DFT results

HSE06 on r²SCAN geometries gives an O atom (neighbours Zn at 1.96 Å (which has 4 O), Zn at 2.14 Å (4 O), In at 2.14 Å (6 O), In at 2.21 Å (3 O); 2.95 Å from the defect) at an O vacancy (charge 0; the missing O was bonded to 2 In and 1 Zn; nearest metals In at 1.6 Å, In at 1.9 Å, Zn at 3.4 Å, Zn at 3.4 Å and Zn at 3.5 Å) in low-density non-crystalline InGaZnO4 (mass density 5.53 g/cm³) (remark: such values missed their lab check; a learned potential made the glass) an electric quadrupole coupling constant C_Q of the O-17 nucleus of 2.16 MHz and an asymmetry parameter of the nuclear quadrupole interaction of 0.55.